Simulation summary

## first-order saddle point on the gas-phase protolysis pathway from YCl3 + HCOOH to Y(HCOO)Cl2 + HCl, singlet path
ωB97X-D3(BJ) results
length of the Y-Cl bond being cleaved: 2.70 Å
MBO of the breaking Y–Cl bond: 0.47
length of the H-O bond being cleaved: 1.44 Å
MBO of the breaking H–O bond: 0.17
d(Y–O) of the forming bond: 2.25 Å
Mayer bond order of the forming Y-O bond: 0.72